Computed values

## jump of Pt along the O-Si⁴⁺-O unit around site 18 (Si-O-Si bond angles of 137° and 153°) in Si(110)-SiO2 interface model G at a strain of -0.1%
hybrid DFT (HSE06) results
ΔEf referenced to the same atom in the Si crystal: 2.24 eV
ΔE of the hop: 1.48 eV
diffusion barrier: 2.86 eV